| compound | symmetry | system | method | remark | result |
|---|---|---|---|---|---|
| amorphous In-Zn-O with In:Zn = 2:1 | - | In atom (bonded to 6 O at 2.07 to 2.34 Å), defect-free, melt-quenched sample 6 | LAK on r2SCAN geometries | such values missed their lab check, which had only other elements; a learned potential made the glass | quadrupole coupling constant C_Q of ¹¹⁵In -241 MHz |
| Mo((CH3)3CN)2Cl2 adsorbed on Mo(110) precovered with 14.3 Al per nm² | - | slab cell with a surface area of 1.75 nm² | optB88-vdW//rev-vdW-DF2 | the same calculation in rev-vdW-DF2 missed its lab check on clean surfaces; an adsorbed state may be short-lived; it may split as it lands; the clean surface was searched harder than the layer | adsorption energy difference from the bare surface (positive if weaker) 2.81 eV |
| As2Se3 | C2/m | interstitial Au, in the growth that favours it most, with chemical potentials relative to the elements of -0.06 eV for Au | r2SCAN+rVV10 with HSE06 band edges | a lower state may be missing; not checked against measurements | formation energy at the VBM for charge state +3 0.67 eV; formation energy at the VBM for charge state +1 0.63 eV; formation energy at the VBM for charge state 0 1.48 eV; formation energy at the VBM for charge state -1 1.86 eV; defect formation enthalpy with the Fermi energy at midgap 1.16 eV |
| cubic Y2O3 | - | interstitial Mn (Mn_i) diffusion, path: the lowest for long-range travel, charge +2 | DFT (r2SCAN) | not checked against measurements | Em 0.67 eV |
| clean RuAl(110) slab | - | surface Al atom (bonded to 6 Ru and 4 Al, and to 2 C of the adsorbate; 0.2 Å below the adsorbate-free surface's top heavy atom) beside intact adsorbed (benzene)(1,3-cyclohexadiene)ruthenium, adsorbed at an areal density of 1.00/nm² | r2SCAN ΔSCF on r2SCAN+rVV10 geometries | its lab check passed, but had no case like this; partly dissociated, with a bond stretched by over 18%; at best metastable, as a reacted form is lower | ΔBE(Al 2p3/2) vs. the substrate peak 0.43 eV; initial-state contribution to the Al 2p3/2 core-level shift relative to the substrate peak 0.47 eV; final-state relaxation term in BE(Al 2p3/2) − BE(substrate Al 2p3/2) -0.04 eV |
| bilayer of WSiGeN4 (N-Si-N-W-N-Ge-N from the bottom) in AbBcBbA BaAcAaB stacking | - | stacking notation starts at the bottom, capitals mark anions | DFT (LDA) | not checked against measurements | calculated band-gap energy 1.1 eV |
| SiMe3(NMe2) adsorbed on TiN(111), with a full layer of F in the places of the next N | - | 1.08 intact molecules per nm² | vdW-DF2 | not checked against measurements; an idealized termination | electronic adsorption energy ΔE_ads, exothermic negative -0.50 eV |
| ordered In0.25Al0.75As | P-43m | Cd substitutional on In, chemically ordered alloy | DD-RSH-CAM | this method missed its lab check | highest thermodynamically stable charge state 0.00 e; minimum stable charge state -1 e |